Formula	Case	Functional	Remark	Result
the Σ55 (9-52)[11-2] symmetric tilt grain boundary in bcc Ta	-	RPBE	not checked against measurements; may depend on the cell's size	work of separation per unit area 3.68 J/m²
solid Cu(C9H15N2)2 (C9H15N2 has SMILES CCN=C(C)C=C1CCC[N-]1)	molecular solid, C2/c, 2 f.u. per primitive cell	rev-vdW-DF2	-	calculated density 1.333 g cm⁻³; unique-axis length 8.087 angstrom; lowest optical phonon frequency at Γ 10 cm-1